Simulation summary

Li₄TiTcO₆ in C2 was studied in r2SCAN meta-GGA, where its average Bader charge of Li equals 0.90 e, its average Bader charge of Ti equals 2.30 e, its average Bader charge of Tc equals 2.03 e and its average Bader charge of O equals -1.32 e.

Rb₃LaSb₂Te₆ in C2/m was studied in r²SCAN+rVV10, where its average Bader charge of Rb equals 0.77 e, its average Bader charge of La equals 1.74 e, its average Bader charge of Sb equals 0.75 e and its average Bader charge of Te equals -0.92 e.

Within r2SCAN meta-GGA, SrMgPt₂Ga₂ in P3̄m1 is found to have an average Bader charge of Sr of 1.44 e, an average Bader charge of Mg of 1.62 e, an average Bader charge of Pt of -1.70 e and an average Bader charge of Ga of 0.17 e.

TbCoSn₂ in P1̄ was studied in r2SCAN meta-GGA, where its average Bader charge of Tb equals 1.55 e, its average Bader charge of Co equals -0.64 e and its average Bader charge of Sn equals -0.45 e.

Within r2SCAN meta-GGA, Y₂RhIrB₂N₂ in P4̄m2 is found to have an average Bader charge of Y of 1.97 e, an average Bader charge of Rh of -0.49 e, an average Bader charge of Ir of -0.84 e, an average Bader charge of B of 0.79 e and an average Bader charge of N of -2.10 e.

Within r2SCAN meta-GGA, Li₃LaBi₂ in P3̄m1 is found to have an average Bader charge of Li of 0.86 e, an average Bader charge of La of 1.56 e and an average Bader charge of Bi of -2.07 e.

Sc₄BSe₃ in Cmmm was studied in r2SCAN meta-GGA, where its average Bader charge of Sc equals 1.64 e, its average Bader charge of B equals -2.29 e and its average Bader charge of Se equals -1.43 e.

Cs3NaTe2 in Ibam was studied in r²SCAN+rVV10, where its average Bader charge of Cs equals 0.73 e, its average Bader charge of Na equals 0.82 e and its average Bader charge of Te equals -1.50 e.

C₈H₅KO₄ in Pca2₁ was studied in r²SCAN+rVV10, where its average Bader charge of K equals 0.89 e, its average Bader charge of H equals 0.19 e, its average Bader charge of C equals 0.40 e and its average Bader charge of O equals -1.27 e.

Within r2SCAN meta-GGA, LiSmGe in P6̄2m is found to have an average Bader charge of Li of 0.84 e, an average Bader charge of Sm of 1.42 e and an average Bader charge of Ge of -2.26 e.

PrPdCd in P6̄2m was studied in r2SCAN meta-GGA, where its average Bader charge of Pr equals 1.46 e, its average Bader charge of Pd equals -1.21 e and its average Bader charge of Cd equals -0.25 e.

Within r²SCAN+U, Zn₂FeCr₃O₈ in R3̄m is found to have an average Bader charge of Zn of 1.35 e, an average Bader charge of Fe of 1.91 e, an average Bader charge of Cr of 1.86 e and an average Bader charge of O of -1.27 e.

Within r²SCAN+U, Li₂PaPuCl₈ in P1̄ is found to have an average Bader charge of Li of 0.91 e, an average Bader charge of Pa of 2.40 e, an average Bader charge of Pu of 1.81 e and an average Bader charge of Cl of -0.75 e.

TaV₂Mo₂ in R3̄m was studied in r2SCAN meta-GGA, where its average Bader charge of Ta equals 0.29 e, its average Bader charge of V equals 0.59 e and its average Bader charge of Mo equals -0.74 e.

Within r²SCAN+rVV10, TlGaBr₄ in P2₁/c is found to have an average Bader charge of Tl of 0.73 e, an average Bader charge of Ga of 1.40 e and an average Bader charge of Br of -0.53 e.

Within r²SCAN+rVV10, CsCuAm₂S₄ in Cmcm is found to have an average Bader charge of Cs of 0.78 e, an average Bader charge of Cu of 0.52 e, an average Bader charge of Am of 1.68 e and an average Bader charge of S of -1.16 e.

Within r2SCAN meta-GGA, C11b HfPd₂ is found to have an average Bader charge of Hf of 1.78 e and an average Bader charge of Pd of -0.89 e.

Within r2SCAN meta-GGA, β-hafnium molybdate is found to have an average Bader charge of Hf of 2.79 e, an average Bader charge of Mo of 2.79 e and an average Bader charge of O of -1.05 e.

Na₃Mn₂CrS₆ in C2/m was studied in r2SCAN meta-GGA, where its average Bader charge of Na equals 0.85 e, its average Bader charge of Mn equals 1.36 e, its average Bader charge of Cr equals 1.44 e and its average Bader charge of S equals -1.12 e.

Within r²SCAN+rVV10, C₁₂H₁₇ClO₃ in P1̄ is found to have an average Bader charge of C of 0.22 e, an average Bader charge of H of 0.08 e, an average Bader charge of O of -1.20 e and an average Bader charge of Cl of -0.33 e.

Within r2SCAN meta-GGA, Y₂Rh₄GaGe₃ in P4̄m2 is found to have an average Bader charge of Y of 1.81 e, an average Bader charge of Rh of -0.96 e, an average Bader charge of Ga of 0.29 e and an average Bader charge of Ge of -0.02 e.

FeBAs₂O₆ in C2/c was studied in r²SCAN+U+rVV10, where its average Bader charge of Fe equals 1.91 e, its average Bader charge of B equals 2.42 e, its average Bader charge of As equals 1.84 e and its average Bader charge of O equals -1.34 e.

BiOF in Pnma was studied in r²SCAN+rVV10, where its average Bader charge of Bi equals 2.05 e, its average Bader charge of O equals -1.24 e and its average Bader charge of F equals -0.81 e.

Ca₃SnH₂ in Cmcm was studied in r2SCAN meta-GGA, where its average Bader charge of Ca equals 1.38 e, its average Bader charge of Sn equals -2.55 e and its average Bader charge of H equals -0.80 e.